DFT results

A two-dimensional (2D) nanosheet of CrTaSe₄ was studied in HSEsol, where its largest on-site spin moment equals 2.967 μ_B.